{"formula": "AlAgCu₂Ni", "sg": "Pm", "xc": "PBEsol", "formation energy [eV per atom]": 0.07}
{"formula": "NiWTi₂", "sg": "P4/mmm", "xc": "TM", "remark": "doubtful: it includes the strain energy of another functional's geometry", "formation energy [eV per atom]": -0.17}
{"formula": "SnO2", "sg": "Pnma", "xc": "r²SCAN+D3(BJ)", "remark": "doubtful: it includes the strain energy of another functional's geometry", "formation energy [eV per atom]": -1.88, "measured": "SnO2 (tetragonal, P42/mnm): formation enthalpy = -580.7 kJ/mol (298 K)"}
{"formula": "RaI₃Br", "sg": "P1", "xc": "MS2", "remark": "doubtful: it includes the strain energy of another functional's geometry", "formation energy [eV per atom]": -1.34}
{"formula": "WMoGe₂Si₂", "sg": "Amm2", "xc": "PBEsol", "formation energy [eV per atom]": -0.31}
{"formula": "Sn₃CuAu₂", "sg": "Cmcm", "xc": "LDA", "remark": "doubtful: it includes the strain energy of another functional's geometry", "formation energy [eV per atom]": -0.05}
{"formula": "Zn₃CdSTe₃", "sg": "Amm2", "xc": "r2SCAN", "formation energy [eV per atom]": -0.63}
{"formula": "LiAgSb2O4", "sg": "Pm", "xc": "SevenNet-l3i5 (machine-learned potential)", "remark": "doubtful: it relaxed to a cell whose proportions differ from the given one's by over 8%", "formation energy [eV per atom]": -1.19}
{"formula": "BaPdZn2", "sg": "Cmcm", "xc": "HSE06", "remark": "doubtful: it includes the strain energy of another functional's geometry", "formation energy [eV per atom]": -0.51}
{"formula": "Ga₂NiRuLa", "sg": "P4/nmm", "xc": "r²SCAN+rVV10", "formation energy [eV per atom]": -0.52}
{"formula": "GaBi₃S₃Se₃", "sg": "Pm", "xc": "LDA", "remark": "doubtful: it includes the strain energy of another functional's geometry", "formation energy [eV per atom]": -0.40}
{"formula": "PdPtMo", "sg": "Imm2", "xc": "r2SCAN", "formation energy [eV per atom]": -0.26}
{"formula": "CuNi₃Y₂", "sg": "P6₃/mmc", "xc": "HSE06", "remark": "doubtful: it includes the strain energy of another functional's geometry", "formation energy [eV per atom]": -0.30}
{"formula": "MgNiO3", "sg": "Pnma", "xc": "LDA", "remark": "doubtful: it includes the strain energy of another functional's geometry", "formation energy [eV per atom]": -1.68}
{"formula": "VRuCoGa", "sg": "P4mm", "xc": "r2SCAN", "remark": "doubtful: it includes the strain energy of another functional's geometry", "formation energy [eV per atom]": -0.35}
{"formula": "CuLi₄NCl₂", "sg": "Immm", "xc": "SCAN", "remark": "doubtful: it includes the strain energy of another functional's geometry", "formation energy [eV per atom]": -1.22}
{"formula": "GaTi₃C", "sg": "P4/mbm", "xc": "HSE06", "remark": "doubtful: it includes the strain energy of another functional's geometry", "formation energy [eV per atom]": -0.73}
{"formula": "InRh₂Ba", "sg": "R-3m", "xc": "SevenNet-0 (machine-learned potential)", "formation energy [eV per atom]": -0.34}
{"formula": "ZrAsS", "sg": "Immm", "xc": "LDA", "remark": "doubtful: it includes the strain energy of another functional's geometry", "formation energy [eV per atom]": -1.37}
{"formula": "Sn₂ZnBeAs₄", "sg": "I-42m", "xc": "PET-MAD-S 1.6 (machine-learned potential)", "formation energy [eV per atom]": -0.25}
{"formula": "Sn₃HfS₄Se₄", "sg": "Cm", "xc": "MACE-MPA-0+D3(BJ) (machine-learned potential)", "formation energy [eV per atom]": -0.72}
{"formula": "Na2CdSiSe3S", "sg": "Cm", "xc": "HSE06", "formation energy [eV per atom]": -0.91}
{"formula": "W₃Ta₃SiGe₂", "sg": "P-6", "xc": "PET-OMat-S (machine-learned potential)", "formation energy [eV per atom]": -0.20}
{"formula": "Ti₄C₃S", "sg": "P6₃/mmc", "xc": "HSE06", "formation energy [eV per atom]": -1.22}